Calculated properties

Formula; System; Functional; Remark; Result
amorphous 1:4:1 indium-gallium-zinc oxide; "Ga atom (neighbours O at 1.81, 1.88, 1.90 and 1.95 Å; nearest metal Ga at 2.75 Å; 2.08 Å from the defect) at an O vacancy (charge +1; the missing O was bonded to 3 Ga; nearest metals Ga at 1.7 Å, Ga at 2.0 Å, Ga at 2.1 Å, Ga at 2.8 Å and Ga at 3.4 Å)"; r2SCAN meta-GGA; "a learned potential made the glass; this form is never the stable one in HSE06"; "net s spin on the atom (in its PAW sphere) 0.004 electrons; net p spin on the atom (in its PAW sphere) 0.004 electrons; net d spin on the atom (in its PAW sphere) 0.005 electrons"
rutile stannic oxide; Hᵢ center, charge +1; DFT (PBEsol); -; "on-site force constant of H (softest direction) 2.6 eV/Å²; on-site force constant of H (intermediate direction) 4.8 eV/Å²; on-site force constant of H (stiffest direction) 32.5 eV/Å²"